Calculated properties

m-HfO₂, C_O-V_O pair, charge -1, spin 1/2, on the O site with 4 Hf at a mean 2.20 Å and the O site with 3 Hf at a mean 2.08 Å, about C1 symmetry, nucleus: Hf with 6 O at 2.03 to 2.24 Å, with the most spin
functional: PBEsol on HSE06 geometries
remark: hardly checked against measurements for such a metal; the orbital term is left out, and may be large; the isotropic part lacks core polarization
A_iso(¹⁷⁷Hf): 219 MHz
¹⁷⁷Hf anisotropic hyperfine parameter b (A∥ = a + 2b): 14.1 MHz